When TiTaSiGe (space group Pmmm) (+2% biaxial strain in the (001) plane) is calculated with MACE-MPA-0 (machine-learned potential), the average volume per atom is 16 Å3/atom.

We ran DFT-PBEsol on RuNbO4 (space group Cmmm) (on the lattice of VNbO4) and found that its electronic DOS in a window of about ±0.2 eV centered on the Fermi energy is 0.540 states/eV per atom, its near-EF spin polarization is -33.44 % and its max. atomic spin moment ms is 0.679 μB.